Simulation summary

formula, space group, case, functional, remark, "segregation energy to the dislocation with EF at VBM + 0.07 eV, sign chosen so that positive means attraction [eV]", "segregation energy to the dislocation with EF at VBM + 0.59 eV, sign chosen so that positive means attraction [eV]"
silicon (Si), Fd-3m, "interstitial oxygen atom at a 90° Shockley partial dislocation, Burgers vector 1/6⟨112⟩, line along ⟨110⟩, glide plane (111), core structure: glide set, with the double-period reconstruction, one defect per 15.4 Å of line", r²SCAN, this method missed its lab check, 1.06, 1.06